Simulation summary

compound & space group & system & theory & remark & result \\
\hline
bixbyite In2O3 & Ia-3 & Hg atom occupying an In lattice site (HgIn), charge 0, spin 1/2, on the In site with 6 O at a mean 2.19 Å, about C2 symmetry, nucleus: O with 3 In at 2.17 to 2.22 Å and 1 Hg at 2.25 Å, 2.81 Å from the atom with the most spin, mean of 2 alike & DFT-HSE06 & - & p contribution to the site's PAW-sphere spin magnetisation 0.146 electrons \\
amorphous In-Zn oxide (In:Zn = 1:3) & - & O atom (bonded to 2 In and 2 Zn; 3.42 Å from the defect) at an O vacancy with one H 3.5 Å away (charge -1; as H on metal; the missing O was bonded to 1 In and 3 Zn; the metals nearest to the vacant site are Zn at 1.5 Å, Zn at 2.0 Å, Zn at 2.1 Å, In at 2.1 Å and In at 3.5 Å) & LAK on r²SCAN geometries & such values missed their lab check; a learned potential made the glass; it may ionize in a larger cell; metals trap two of the electrons, and in HSE06 such forms are almost never as stable as charge +1 & electric quadrupole coupling constant C_Q of the O-17 nucleus 1.57 MHz \\
amorphous In-Ga-Zn oxide (In:Ga:Zn = 3:2:1) & - & O atom (bonded to 2 In and 1 Ga; 3.16 Å from the defect) at an O vacancy holding two H (charge +2; as one H on metal and a hydroxyl; the missing O was bonded to 2 In and 1 Ga; nearest metals In at 2.0 Å, In at 2.1 Å, Ga at 2.8 Å, Ga at 3.0 Å and Ga at 3.4 Å) & DFT-r2SCAN & such values missed their lab check; a learned potential made the glass & electric quadrupole coupling constant C_Q of the O-17 nucleus 3.65 MHz; quadrupolar asymmetry 0.52 \\
the reaction Ru(C2H5)Cp(CO)2* → Ru(C2H5)(CO)2* + (Cp)* on Ru(0001) precovered with 7.5 CO per nm² & - & 1.59 nm² cell & RPBE//rev-vdW-DF2 & DFT didn't follow the whole path; the clean surface's value is doubtful; it binds differently on the clean surface & difference in gas-referenced transition-state energy between the covered and clean surfaces (covered − clean) 3.61 eV \\
NiSi2 & Fm-3m & H trapped at a vacancy of Si, H next to 1 Ni and 1 Si, including the vacancy's formation, H taken from H2 gas, removed Si referred to the pure element & r²SCAN+rVV10 on rescaled r²SCAN geometries & not checked against measurements & heat of solution without zero-point correction 0.79 eV; impurity solution energy after r2SCAN zero-point correction 0.84 eV \\
rhombohedral LaAlO3 & R-3c & Mg-H pair (Mg_Al–H_i), in its lowest form at each charge & DD-r²SCAN & rough, as the host's stress is far from linear; not checked against measurements & rate of change with pressure of ET − EV for the (0/-2) level 16 meV/GPa; linear pressure coefficient of E_CBM − ε(0/-2) -24 meV/GPa \\
HfSiO4 with an amorphous structure & - & reaction Si-O + CH3OH → Si-OCH3 + H-O of one molecule with one Si-O bond, at one 1.6 Å bond picked for a low transition state, with the attacked Si bonded to 4 O, and the leaving O to 1 Si and 1 Hf at an angle of 151° to the bond, at the transition state & r²SCAN+rVV10 & a learned potential made the glass; the attacked bond doesn't fully break & imaginary frequency ν‡ with the rest of the glass network frozen 699 1/cm; d(Si–O) between the attacked and leaving atoms 1.73 Å; distance of the molecule's oxygen atom from the attacked silicon atom 1.79 Å; separation of the migrating hydrogen from the molecule-derived oxygen 1.32 Å; r(leaving O···transferred H) 1.14 Å \\
bare tungsten (110) substrate & - & gain peak (mostly the N-H stretch of NH bonded to C and two W) in the infrared difference spectrum (after less before, reacting groups only, field normal to the surface, 20 cm-1 line width) of the step aniline → NHPh* + H* (aniline dissociates at a bond to H), 1.1 nm² cell & r²SCAN+rVV10 & such values missed their lab check in r2SCAN+rVV10; the product may have lower forms & harmonic wavenumber 3428 1/cm \\
diffusion of the Ta vacancy along the (0001) twin boundary in WC-type TaN & - & - & DFT-r2SCAN & not checked against measurements & E_segr vs the same defect in bulk TaN (<0 = bound) -1.00 eV \\
gas-phase abstraction Ti(N(CH3)2)2Cl2 + SiH3 → Ti(N(CH3)2)2Cl + SiH3Cl & - & - & transition-state theory with Eckart tunneling on PBE0-D3(BJ)//ωB97X-D3(BJ) & not checked against measurements; overstated, as the saddle lies below the reactants & log10 rate constant (cm3 molecule-1 s-1, 100 °C, high-P limit) -14.6; log10 rate constant (cm3 molecule-1 s-1, 200 °C, high-P limit) -14.6; log10 rate constant (cm3 molecule-1 s-1, 300 °C, high-P limit) -14.5; log10 rate constant (cm3 molecule-1 s-1, 400 °C, high-P limit) -14.5 \\
(010)-oriented α-MoO3 with 0.8 HCl/nm² adsorbed on a previously adsorbate-free surface & - & 1.29 nm² cell & r²SCAN+rVV10 & from a provisional projection; the slab may be too thin & mean ICOHP for Cl-H pairs where the added Cl binds to 1 H -7.90 eV; avg. Cl-H bond order from ICOBI, added Cl on 1 H 0.90 \\
SiO2 on 4H-SiC(1-100) & - & C atom (bonded to 1 C at 1.66 Å and 3 Si at 1.88 to 1.94 Å; bonded to the added C; 1.3 Å into the 4H-SiC from the interface) at C on Si's site (charge 0; 2.0 Å into the 4H-SiC from the interface) in a stack & PBEsol ΔSCF on HSE06 geometries & atoms' shifts narrowly missed their lab check; one small model of the interface & C 1s chemical shift relative to the same atom in the absence of the defect 0.60 eV; ΔEB^initial(C 1s) vs. the same atom without the defect 0.69 eV; final-state component of the C 1s CLS vs. the same atom in the defect-free cell -0.09 eV \\
InP & - & Cr atom occupying an In lattice site (CrIn), neutral, 3 unpaired electrons & r²SCAN + T-matrix & not checked against measurements; leaves out scattering by the defect's spin or reorientation; rough, as its electronic state depends on the k-points & lowest resonance frequency of phonon scattering from scattering phase shifts, sharp and broad resonances alike 0.84 THz \\
MoS2 (monolayer) & - & one impact of a neutral 25 eV Kr atom, incident along the normal, on a line that passes 1.44 Å from S at the top and 1.89 Å from S at the top, slab at 0 K, depths below the host's highest atom, negative above it & r²SCAN molecular dynamics & one trajectory, not a mean & kinetic energy of the substrate at t = 95 fs 4.78 eV; kinetic energy of the substrate at t = 167.2 fs 6.27 eV; kinetic energy of the substrate at t = 186 fs 6.19 eV; kinetic energy of the substrate at t = 201.9 fs 7.97 eV; kinetic energy of the substrate at t = 231.7 fs 9.08 eV; kinetic energy of the substrate at t = 272.4 fs 8.17 eV \\
polar orthorhombic (Pca21) HfO2 with Nd on 6.25% of the cation sites and compensating vacancies on 1.56% of the O sites & - & (001) film at 0% biaxial strain, one quasi-random Hf30Nd2O63 cell, single domain, axis 1 the long one and 3 along the polarization as counted from fluorite & DFT-PBEsol & not checked against measurements & stiffness matrix element C11 359 GPa; stiffness matrix element C22 369 GPa; stiffness matrix element C33 366 GPa; stiffness matrix element C23 124 GPa; stiffness matrix element C13 113 GPa; stiffness matrix element C12 142 GPa \\
silicon vacancy close to the interface between an Al2O3 overlayer and 4H-SiC(0001) & - & 3.3 Å into the 4H-SiC from interface 1, the Si face, (0001), of 4H-SiC against Al2O3, at a site bonded to 4 C & TASK & one site in one model; the same calculation in HSE06 missed its lab check & effective correlation energy U for defect charge q = -2 0.50 eV; effective correlation energy U for defect charge q = -3 0.57 eV \\